When tetragonal AlMn5Nb4 (P4/mmm) is calculated with DFT (PBEsol), the enthalpy of formation is -0.16 eV per atom.

We ran SOGGA on a cobalt-for-iridium substitution in cubic Cu4HfIr (F-43m) (site fraction 1/4) and found that its DOS within ~0.4 eV of EF is 0.664 states/eV per atom, its spin polarisation in the vicinity of the Fermi level is -12.87 %, its cell spin magnetic moment is 0.971 Bohr magnetons and its largest local magnetic moment (spin contribution) is 0.989 Bohr magnetons.

We ran mBEEF on Ta2CoSi2 (Immm) and found that its mean atomic volume is 13.5 A^3/atom.

When a neutral zirconium-on-cobalt antisite in cubic Co4NbZr (F-43m) (pure-element reservoirs, 24-atom supercell) is calculated with DFT (PBEsol), the energy of formation is 1.40 eV.

We ran DFT (PBEsol) on a neutral nitrogen vacancy defect in Z phase (CrNNb) (pure-element reservoirs, 24-atom supercell) and found that its energy of formation is 2.75 eV.

We ran r2SCAN meta-GGA on a neutral palladium vacancy defect (site 2 of 4) in tetragonal In2LaPd9 (P4/mmm) (supercell of 24 atoms) and found that its average outward displacement of the defect's nearest neighbors is -0.033 Å and its largest displacement magnitude among host-lattice atoms is 0.058 Å.

When a C49 titanium disilicide(110) slab (17.0 Å slab) is calculated with HSE06 hybrid DFT, the DOS within ~0.2 eV of EF is 0.219 states/eV per atom.

When a sulfur-for-bismuth substitution in tetragonal AgBiMg (P4/nmm) (site fraction 1/8) is calculated with SevenNet-l3i5 (machine-learned potential), the substitutional energy is -1.51 eV.